At the TASK level, In2GaP2As (Immm) shows an optical reflectivity at a wavelength of 589 nm of 41.08 %, a n at 589 nm of 4.176, a k at 589 nm of 1.249, a n at 193 nm of 0.866 and a k at 193 nm of 2.180.

At the PBEsol+DMFT level, Fe2Pt5Ni3 (C2/m, monoclinic) shows a max. long-lived d moment (PM state) of 2.651 μB and a highest instantaneous on-site magnetic moment of the d electrons of 2.854 μB.